First-principles data

Calculations on a Sr_Zn center in rhombohedral ZnInGaO4 (indium gallium zinc oxide) (R3m) (ordered supercell, charge state 0, 1E+20 defects/cc, isotropic average) with r2SCAN + T-matrix and Boltzmann transport (remark: this method missed its lab check; the real, disordered material conducts heat much less well; probably a little high, from the phonon mesh) yield a reduction in lattice thermal conductivity at 300 K of 35 % and an excess thermal resistivity at 300 K of 22 m K/kW.